Simulation summary

Compound  Symmetry  Case  Method  Remark  Result
Pt2AgZn  Pmmm  -  DFT (r2SCAN)  -  mean atomic volume 15.2 Å^3/atom
boron phosphide  Fmm2  -  rev-vdW-DF2  -  wavenumber of the lowest-lying optical phonon at the Brillouin zone centre (negative if imaginary) 258.4 cm-1
AlBN2  Pmmn  -  rev-vdW-DF2  -  mean atomic volume 9.5 Å^3/atom
SbAlO3  P4mm  -  rSCAN  -  average electron effective mass 0.34 m_e
hafnium tetrachloride  P2/c  -1% uniaxial strain along [001]  GLLB-SC  doubtful  harmonic mean of the directional hole effective masses 1.754 m_e
Ti3Cu2Al2  I4mm  -3% biaxial strain in the (001) plane  DFT (PBEsol)  -  density of states N(E) averaged over approximately E_F ± 0.2 eV 0.704 states/eV per atom; elastic strain energy 12.25 meV atom⁻¹; average in-plane normal stress (+ tensile, − compressive) -4.481 GPa
Co4Pd3Ni  Amm2  -  LAK  -  density of states N(E) averaged over approximately E_F ± 0.2 eV 0.742 states/eV per atom; spin polarization near the Fermi level -68.26 %; largest atomic spin magnetic moment 2.090 Bohr magnetons
Hf2GeSiO8  I-4m2  -  RPBE  doubtful: it includes the strain energy of another functional's geometry  heat of formation -2.59 eV/atom
Pb2SnSe3  P-3m1  -  SevenNet-0 (machine-learned potential)  -  bulk modulus B 42 GPa
HfZr  P-6m2  +2% biaxial strain in the (0001) plane, other dimensions held  revPBE  -  density of states N(E) averaged over approximately E_F ± 0.2 eV 0.913 states/eV per atom; ⟨v_F⟩ 3.245 10⁵ m/s; elastic strain energy 11.90 meV atom⁻¹; average in-plane normal stress (+ tensile, − compressive) 4.143 GPa
PtNiGe2  Pmc21  -2.4% biaxial strain in the (001) plane  DFT (PBE)  -  mean atomic volume 15.0 Å^3/atom
V2MoSe6  P42/mnm  -  LDA+U  -  net magnetization 0.30 μ_B/atom